Computed values

B3 Ca4 La1 O10 [Cm, monoclinic], Pr_Ca, 4b site (0.13, 0.32, 0.34), under growth conditions most favorable to the defect
functional: r2SCAN with HSE06 band edges
remark: further charges may be stable
defect formation energy ΔH_D,q (q = +1, E_F = E_V): -3.73 eV